Calculated properties

| crystal | case | functional | remark | log10 of the net rate per site in s⁻¹ at 150 °C, ignoring competing reactions | log10 of the net rate per site in s⁻¹ at 250 °C, ignoring competing reactions | log10 of the net rate per site in s⁻¹ at 350 °C, ignoring competing reactions |
|---|---|---|---|---|---|---|
| amorphous SiO2 with 4.1 OH per nm² | reaction O-H* + HfI4 → O-HfI3* + HI at a full inhibitor layer of bis(dimethylamino)dimethylsilane (bound by SiMe2(NMe2)2 + H* → SiC4H12N* + C2H7N; 2.1 per nm²), 1.45 nm² cell, gas at 10 Pa | transition-state theory on HSE06-D3(BJ)//r2SCAN+rVV10 | not checked against measurements; one patch of a glass that a learned potential made; the slab has a lower form; with estimated vibrations | 2.5 | 1.7 | 1.1 |